Simulation summary

r2SCAN+rVV10 run on vacuum-separated HfO₂ (1̄01) slab containing 8 cation layers and constructed from the monoclinic structure (space group P21/c), HF coverage of 1 per 35 Å² on each side (remark: not checked against measurements) finished: ECoN in cation layer 1 from the surface (mean of both sides) = 5.7, ECoN in cation layer 2 from the surface (mean of both sides) = 6.7, ECoN in cation layer 3 from the surface (mean of both sides) = 6.7, ECoN in cation layer 4 from the surface (mean of both sides) = 6.8
optB88-vdW//rev-vdW-DF2 run on elementary step cyclo[CH₂CH₂CH₂CHCH₂CH₂CHCH]* → 1,5-COD* + H* over Ir(111), cod: 1,5-cyclooctadiene (remark: not checked against measurements) finished: reaction energy relative to isolated adsorbed species, without coadsorbate interactions = -0.01 eV
r2SCAN+rVV10 run on an O vacancy near the interface of amorphous HfO2 on amorphous InGaZn4O7, 6.6 Å into the amorphous InGaZn4O7 from interface 2, total charge 0, reaction: the O vacancy + H2 → 2 H on its cations (remark: one path at one site in one model; not checked against measurements) finished: ETS − EIS = 0.81 eV, ETS − EFS = 1.27 eV, energy of reaction (final minus initial state) = -0.46 eV
rev-vdW-DF2 on r2SCAN+rVV10 geometries run on V single atom + 21.8° 5/7 tilt GB (B-B bonds) in free-standing h-BN monolayer (remark: not checked against measurements; assumes that the spin changes freely) finished: activation energy for passing through the sheet from above, starting from the landing site = 1.67 eV, out-of-plane diffusion barrier across the sheet from the bottom side, from the landing site = 1.45 eV
ωB97M-V//ωB97X-D3(BJ) run on gaseous BCl3(PMe3), name: trichloro(trimethylphosphine)boron (remark: not checked against measurements; the ion is at best metastable) finished: VDE of the anion (dissociated into weakly bound fragments) = 1.81 eV
HSE06 (partly with r2SCAN force constants) + T-matrix and Boltzmann transport run on zinc(II) oxide (ZnO), substitutional In impurity at the Zn site (In(Zn)), +1 charge state, 1 × 10²⁰ defects per cm³, excluding scattering by free carriers, isotropic average (remark: the same calculation in r2SCAN missed its lab check on dopants that give free carriers; the defect's scattering is probably a little low) finished: kL (T = 200 K) = 65.2 W m⁻¹ K⁻¹, kL (T = 400 K) = 30.5 W m⁻¹ K⁻¹, kL (T = 600 K) = 19.3 W m⁻¹ K⁻¹
scalar-relativistic CCSD(T) run on isolated neutral Se–Nb diatomic system, lowest electronic state obtained, classical binary collision, repulsive part of the potential only, energy in the centre-of-mass frame (remark: not checked against measurements; less sure, as one determinant describes the pair poorly) finished: momentum-transport cross section for collisions at 100 eV = 4.63 Å², momentum-transport cross section for collisions at 300 eV = 2.87 Å², momentum-transport cross section for collisions at 1000 eV = 1.51 Å², momentum-transport cross section for collisions at 3000 eV = 0.810 Å²
rev-vdW-DF2 run on loss of one H atom from adsorbed AlH₃Cl to the Cu(111) surface, leaving AlH₂Cl* and H* (remark: this method puts whole depositions too far uphill) finished: reaction energy relative to isolated adsorbed species, without coadsorbate interactions = -0.07 eV
scalar-relativistic ωB97M-V run on isolated neutral Mg–Hf diatomic system, lowest electronic state obtained, classical binary collision, repulsive part of the potential only, energy in the centre-of-mass frame (remark: not checked against measurements) finished: momentum-transport cross section for collisions at 100 eV = 3.85 Å², momentum-transport cross section for collisions at 300 eV = 2.21 Å², momentum-transport cross section for collisions at 1000 eV = 1.13 Å², momentum-transport cross section for collisions at 3000 eV = 0.567 Å²
r2SCAN+rVV10 run on α-cristobalite SiO2(101) with 4.9 single silanols per nm², reaction O-AlMe(OiPr)* + H2O → O-Al(OH)(OiPr)* + CH4 (co-reactant's ligand exchange; following O-H* + AlMe2(OiPr) → O-AlMe(OiPr)* + CH4; the grafted Al is bonded to one O and one OH of the surface), 1.63 nm² cell finished: transition-state Bader charge of the reacting Al atom = 2.57 e, transition-state Bader charge of the reacting C atom = -0.64 e, transition-state Bader charge of the reacting O atom = -1.35 e, transition-state Bader charge of the reacting H atom = 0.52 e
rev-vdW-DF2 run on reaction CN* → C* + N* on Mo/Si-terminated tetragonal MoSi2(110) (remark: this method missed its lab check) finished: intrinsic activation energy of the surface step, from the adsorbed reactant = 1.42 eV
a mean-field microkinetic model on optB88-vdW//rev-vdW-DF2 (worse than guessing on published processes) run on thermal Ru ALD cycle Ru(EtCp)2/purge/O₂/purge/NH₃/purge on Ru(0001), doses: 10 Pa for 2 s then 100 Pa for 10 s then 100 Pa for 10 s, with 5 s purges (remark: this model missed its lab check; the model has no sink for the precursor's carbon, so any that stays limits growth; no sign that the precursor is stable) finished: upper temperature limit of the ALD window (scanned from 50 to 400 °C) = 400 °C
r2SCAN-D4/SMD//B3LYP-D4 run on Si-N hydrolysis in Si(NHSiH₃)₃-NH₂ (SiN cluster model, aqueous, F⁻-assisted), microsolvated by 3 extra waters, 1 mol/L etchant, associative route (remark: this method missed its lab check; in ωB97M-V/SMD it lies below a neighboring minimum, so is no barrier from that side) finished: Gibbs free energy of TS2 (Si–N bond cleavage) relative to the separated reactants at 25 °C = 4.8 kJ mol⁻¹
scalar-relativistic MP2 run on an isolated pair of neutral Mg and Tl atoms, lowest electronic state found, relative to the separate atoms (remark: not checked against measurements; lacks spin-orbit coupling, which matters here) finished: pair potential V(r) at r = 2.6 Å = -0.046 eV, pair potential V(r) at r = 2.8 Å = -0.053 eV
ωB97M-V//ωB97X-D3(BJ) run on gaseous AlHMeCl, name: chlorohydrido(methyl)aluminium (remark: not checked against measurements) finished: adiabatic electron affinity Eea = 0.32 eV, anion vertical detachment energy = 1.23 eV
r2SCAN + Boltzmann transport with a constant mean free path run on SrAs3 in C2/m, r2SCAN structure, axes c < b < a (remark: this method missed its lab check; without dispersion, so weakly bound layers or chains may lie too far apart; its Fermi surface is small, so slight doping could change this greatly; the mean Hall coefficient's sign depends on the scattering that is assumed; the bands' parts of the mean Hall coefficient nearly cancel, so unequal scattering could change even its sign; so anisotropic that a polycrystal's value can lie far from the mean) finished: direction-averaged ordinary low-field Hall coefficient RH at 295 K (negative for electrons) = -16.7 ×10⁻¹⁰ m³/C
r2SCAN+rVV10 run on otherwise H-covered Si(001)-2×1, reaction BH3(g) → BH2* + H* (dissociative adsorption) at the two atoms of one dimer (bare Ge and bare Ge), 2.36 nm² cell finished: d(B–Ge) at the TS (bond formed) = 2.04 Å, d(H–Ge) at the TS (bond formed) = 1.59 Å, TS bond length of the B–H bond that is cleaved = 1.80 Å, lower bound on the imaginary mode frequency at the first-order saddle point = 385 cm⁻¹
PBEsol run on a 5-atom Rh cluster on Si(111), with one CH3 on each top Si atom, lowest form found, unreacted with the surface (remark: the same calculation in r2SCAN+rVV10 missed its lab check; may include a change of the surface itself) finished: per-atom energy with the bulk metal as zero = 2.69 eV, binding energy per atom relative to free atoms (positive = bound) = 3.98 eV
LDA run on rutile-structured TiO₂ with 4 aluminum substituted for titanium and 2 missing oxygen atoms per 12 formula units, lowest arrangement found, stress-free, space group Pmma, the ideal rutile cell's axes a ≤ b, single domain at 0 K and fixed strain (remark: the same calculation in r2SCAN+rVV10 missed its lab check; undoped rutile TiO2 comes out much too soft) finished: average static permittivity ⟨εs⟩ = 28.4, static κ along the a axis = 21.5, b-axis static k value = 21.5, c-axis static dielectric constant = 42.3
r²SCAN run on low-density amorphous InGaZnO₄ (5.53 g/cm³), Ga atom (neighbours O at 1.82, 1.82, 1.85 and 1.91 Å; nearest metal In at 2.99 Å; 2.52 Å from the defect) at interstitial H (charge +1; as a hydroxyl; nearest metals Zn at 2.4 Å, Ga at 2.5 Å, Ga at 2.5 Å, In at 2.6 Å and In at 3.0 Å) (remark: not checked against measurements; a learned potential made the glass; without the cell's charged background, about 0.2 eV higher per unit of positive charge; with the core hole its sign may differ) finished: Ga 1s XPS binding energy shift (initial-state approximation) referenced to the mean of all Ga sites in the defect-free film = 0.65 eV, initial-state Ga 1s core-level shift (CLS) from the same atom's binding energy in the pristine structure = 0.38 eV
r2SCAN ΔSCF on r2SCAN+rVV10 geometries run on pristine molybdenum (110) substrate, C atom (bonded to 3 H and C) of intact adsorbed MeCHO, at a coverage of 0.89/nm² (remark: not checked against measurements) finished: core-level C 1s binding-energy shift (relative to C bonded to 3 H and C in gaseous MeCHO, after adding the adsorbate-free surface's work function) = -2.15 eV, initial-state part of the C 1s shift (relative to C bonded to 3 H and C in gaseous MeCHO, after adding the adsorbate-free surface's work function) = 0.44 eV, final-state (screening) part of the C 1s shift (relative to C bonded to 3 H and C in gaseous MeCHO, after adding the adsorbate-free surface's work function) = -2.59 eV
CCSD(T)//PBE0-D3(BJ) run on gas-phase reaction SnMe3(CF3) → SnMe2(CF3) + Me finished: bond dissociation enthalpy, ΔH_298 = 296.6 kJ mol⁻¹
HSE06 run on aluminum antimonide (AlSb), substitutional Ru impurity at the Al site (Ru(Al)) finished: q_max (stable charge states) = 1 e, lower limit of the stable charge states = -2 e
LAK on r2SCAN geometries run on amorphous oxide with a metal composition of In:Ga:Zn = 4:1:1, Ga atom (bonded to 4 O; to 5 O without the defect; 2.79 Å from the defect) at an O vacancy (charge +2; the missing O was bonded to 2 In and 2 Ga; nearest metals Ga at 2.2 Å, In at 2.3 Å, In at 2.5 Å, Ga at 2.8 Å and Zn at 3.3 Å) (remark: such values missed their lab check; a learned potential made the glass; includes a lasting rearrangement of the glass) finished: C_Q(⁷¹Ga) = 23.1 MHz
r²SCAN run on InGaZnO4 (R3m) with Sn on 11.1% of the In sites (1.4×10²¹ cm⁻³), crystal with Ga and Zn in separate layers, periodic array of neutral dopants, at the undoped r2SCAN lattice, site symmetry m (remark: not checked against measurements; the cell's shape limits the site symmetry) finished: average Sn nearest-neighbor distance = 2.104 Å, smallest first-neighbour distance around tin = 2.100 Å, length of the longest bond between tin and its nearest neighbours = 2.108 Å, distance of Sn from the ideal lattice position = 0.00 Å, average first-nearest-neighbor (1NN) distance at the host site prior to substitution = 2.188 Å
r2SCAN-D4//ωB97X-D3(BJ) run on gas-phase reaction Zr(N(CH3)2)4 + SiH3NHSiH3 → Zr(N(SiH3)2)(N(CH3)2)3 + HN(CH3)2, second reactant: a molecular model of an imide bridge; surface modeled: silicon nitride (remark: not checked against measurements) finished: activation enthalpy at 298 K relative to the separated reactants on the singlet surface = -14.2 kJ mol⁻¹
r²SCAN run on titanium (Ti) in P6₃/mmc, N at an interstitial site (Nᵢ), energetically preferred site, N with 6 neighboring Ti finished: shortest N-Ti interatomic distance = 2.06 Å, distance between the N atom and the closest Ti site of the perfect lattice = 2.05 Å
r2SCAN ΔSCF run on 4H-silicon carbide in P6₃mc, F–P defect pair (F(C)–P(Si)), 4H polytype, charge +2, on the C site with 4 Si at 1.89 Å and the Si site with 4 C at 1.89 to 1.90 Å, atom: P with 3 C at 1.83 to 1.87 Å, part of the defect (remark: such values missed their lab check, which had only other elements) finished: P 2p core-level binding energy shift relative to substitutional P on the Si site in charge state +1 = -1.55 eV, P 2p BE shift due to initial-state effects, relative to the P-on-Si defect at q = +1 = -1.21 eV, final-state screening term in ΔEB(P 2p) relative to P_Si(q = +1) = -0.34 eV
RPBE//r2SCAN+rVV10 run on O/ML-MoS₂ at 2.9 O per nm², reaction O(g) → O(surface), 1.40 nm² slab cell (remark: not checked against measurements; this coverage is unstable against its neighbours, or a lower structure was missed) finished: mean reaction energy between zero coverage and this coverage = -3.13 eV
PBEsol + Boltzmann transport with a constant mean free path run on Chevrel phase Mo₆CaS₈, crystal structure from r2SCAN (remark: the same calculation in r2SCAN missed its lab check) finished: ordinary RH (B ∥ a, B → 0, 295 K) = 5.86 ×10⁻¹⁰ m³/C, RH (ordinary, B → 0, B ∥ c, T = 295 K, negative if electron-like) = 3.61 ×10⁻¹⁰ m³/C, direction-averaged ordinary low-field Hall coefficient RH at 295 K (negative for electrons) = 5.11 ×10⁻¹⁰ m³/C
detailed balance with unit sticking on optB88-vdW//rev-vdW-DF2 run on surface-bound C₆H₆ on aluminum-terminated Al₃Ti(110) (remark: the same calculation in rev-vdW-DF2 missed its lab check on binding energies) finished: log10 k_des (s⁻¹) at 200 °C = 9.5, log10 k_des (s⁻¹) at 300 °C = 10.4, log10 k_des (s⁻¹) at 400 °C = 11.0
LDA run on chromium-doped Hf₀.₅Zr₀.₅O₂ in the polar Pca2_1 phase, Cr on 18.8% of cation sites with compensating V_O on 4.69% of O sites, at zero stress, single quasirandom Hf₁₃Zr₁₃Cr₆O₆₁ supercell without domain walls, tensor axes: 1 long axis, 3 along P (P = 0 in fluorite) (remark: not checked against measurements) finished: elastic constant C11 = 303 GPa, elastic constant C22 = 350 GPa, elastic constant C33 = 333 GPa, elastic constant C23 = 111 GPa, elastic constant C13 = 100 GPa, elastic constant C12 = 122 GPa